MoPt2Si3 in Pmc2_1, #26 by r2SCAN -> net magnetization 0.00 Bohr magnetons per atom
C3Nb2Ta in C2/m, #12 by Meep, on r²SCAN -> WGP extinction ratio at 365 nm 23.1 dB, wire-grid transmission for the passed polarisation at 365 nm 68 %
GeO6Pt2 in P4_2/mnm, #136 by r2SCAN -> atomic volume 10.3 A^3/atom
Co2Ga2Ge in P-3m1 by r2SCAN -> calculated density 8.25 g/cc, decomposition energy (negative if stable) 18 meV per atom, cohesive energy 3.93 eV per atom, N(EF) 0.61 per eV per atom
Al3BN4 in Pmn2_1, #31 by r2SCAN -> static relative permittivity 9.0
Ba3(BO3)P in P63/mmc by HSE06 -> calculated band gap Eg 2.27 eV
zirconium oxide in P4_2/nmc, #137 by r2SCAN -> a-axis lattice thermal conductivity at 300 K (r2SCAN, phonon BTE) 5.49 W/(m K), κ_lat,b (300 K, BTE, r2SCAN) 5.49 W/(m K), c-axis lattice thermal conductivity at 300 K from the Boltzmann transport equation with r2SCAN 3.93 W/(m K), cutoff MFP giving half of the total lattice thermal conductivity at 300 K by the BTE with the r2SCAN meta-GGA 2.6 nm, average lattice thermal conductivity κL at 300 K without isotope scattering (Boltzmann transport equation, r2SCAN) 4.99 W/(m K), four-phonon (4ph) share of scattering among the phonons responsible for heat transport at 300 K from the Peierls–Boltzmann equation in r2SCAN 11.4 %; vs measured: thermal conductivity = 3 W/(m K) (tetragonal, ceramic, yttria-stabilised (Y-TZP)), thermal conductivity = 3 W/(m K) (tetragonal (Y-TZP), ceramic, yttria-stabilised)
MoScSi in P-62m, #189 by PBEsol -> calculated density 5.73 g/cc, decomposition energy (negative if stable) 139 meV per atom, N(EF) 0.87 per eV per atom
Ce2OS2 in P2_1/c, #14 by r2SCAN -> heat of formation -2.91 eV per atom
PbTi2O6 in Pbcn by r2SCAN -> calculated Kane energy at the minimum direct band gap 0.03 eV
AuGaZr in P-6m2, #187 by r²SCAN+rVV10 -> calculated band gap Eg 0.00 eV
GeLa4Te3 in Cmmm, #65 by r2SCAN -> heat of formation -1.71 eV per atom
F6KMoTl2 in Fm-3m, #225 by r²SCAN+U (remark: the magnetic order is undecided) -> maximum local moment m_max 1.73 μ_B, net magnetization 0.19 T, ferromagnetic stabilization energy relative to the lowest competing magnetic order 0.0 meV per magnetic atom
Mg2O3Zn in P-3m1, #164 by HSE06 -> highest principal lattice thermal conductivity at 300 K from the Peierls–Boltzmann equation with the HSE06 hybrid functional 13.74 W/(m K), increase in lattice thermal conductivity on isotopic purification at 300 K (HSE06) 3.7 %
Cu5O10P2 in P-1, #2, temperature: 300, mass of: P, mass: 74.9 by Boltzmann equation in r²SCAN+U, with P's mass set to 74.9 -> average frequency-normalised phonon broadening at 300 K from Boltzmann transport in r2SCAN+U with a modified mass for one element 5.86 %, relative coherence contribution to the lattice thermal conductivity at 300 K (BTE, r2SCAN+U, mass of one element modified) 32.01 %, four-phonon scattering fraction for heat-carrying phonons at 300 K (BTE, r2SCAN+U, one element's mass changed) 26.4 %, mean free path Λ50 at which the normalised cumulative κ_lat reaches 0.5 (r²SCAN+U BTE, one element's mass modified, T = 300 K) 2.7 nm
LiSe2Zr in P-3m1, #164 by r²SCAN+rVV10, from the Fermi surface -> average Drude plasma frequency 4.08 eV
O4VZr in P2/c, #13 by r2SCAN -> G-modulus 99 GPa, Young's modulus of elasticity 260 GPa
Gd2Si2O7 in Pnma by HSE06, on the structure from r²SCAN -> electronic dielectric constant 3.07
I6K4Mg in Im-3m, #229 by HSE06 -> calculated direct band gap 4.63 eV, calculated electronic band gap Eg with SOC included 4.25 eV
NaRh2Sc in Fm-3m, #225, spin-orbit: if heavy by isotropic Eliashberg theory in r²SCAN -> isotropic Eliashberg Tc (r2SCAN, SOC-corrected where applicable) 0.0 K
Al2GeMgN4 in I-42m, #121, temperature: 300, bands: hse06, doping: 19 by Boltzmann transport at a constant relaxation time (r²SCAN's bands fitted to HSE06's, with spin-orbit coupling) -> Seebeck coefficient at 300 K and an electron concentration of 10¹⁹ cm⁻³ in the constant relaxation time approximation -257 μV/K, conductivity mass of electrons (n = 10¹⁹ cm⁻³, T = 300 K) 0.37 m_e, Fermi surface complexity factor at an electron concentration of 10¹⁹ cm⁻³ and 300 K 2.7, (S²σ)_max for electron doping (CRTA, τ = 10 fs, T = 300 K) 9.7 μW/(cm K²), best-axis power factor S²σ at optimal electron doping at 300 K for a relaxation time of 10 fs 11.5 μW/(cm K²), n-type power factor anisotropy at 300 K (best-axis peak over worst-axis value at the same doping) 1.3
RuBe2 in P63/mmc by r2SCAN (remark: the magnetic order is undecided) -> net magnetization 0.11 Bohr magnetons per atom
K5Na3Nb5O24W3 in P1, #1 by r2SCAN (remark: the magnetic order is undecided) -> net magnetization 0.01 Bohr magnetons per atom
Mg3Se2S in P-3m1, (01-12) surface by r2SCAN -> VBM depth below vacuum 5.36 eV